formula; symmetry; functional; result
Ag₂BiCuF₈; No. 2; DFT-r2SCAN; "elastic modulus c44 28.6 GPa; elastic modulus c55 25.2 GPa; elastic modulus c66 16.4 GPa; elastic modulus c14 2.3 GPa; elastic modulus c15 -2.8 GPa; elastic modulus c16 -2.1 GPa"
Mg6Ga5Bi; Cmmm; DFT-r2SCAN; "wavelength at the reflectance minimum 450 nm; reflectivity at the dip 68 %"
Sr₄Al₆PoO₁₂; No. 217; DFT-r2SCAN; "E above hull 0.0 meV atom⁻¹; cohesive energy 6.03 eV/atom; ρ 3.63 g cm⁻³; formation energy with SOC -3.200 eV/atom"
La₂YInO₆; No. 14; DFT-r2SCAN; "mean Bader effective charge QB of La 2.13 e; mean Bader effective charge QB of Y 2.18 e; mean Bader effective charge QB of In 1.94 e; mean Bader effective charge QB of O -1.40 e"